Computed values

1. Sr2LaSbO6 [P2_1/c]: r2SCAN meta-GGA B0 130 GPa
2. antiperovskite Li3OBr [Pm-3m]: HSE06 hybrid DFT calculated bandgap 5.9 eV
3. chalcopyrite BeGeAs2, start: r²SCAN: GW (G0W0 from r2SCAN) calculated bandgap 1.5 eV
4. Hg2GeTe4 [I-42m]: r2SCAN+rVV10 enthalpy of formation -0.1 eV/atom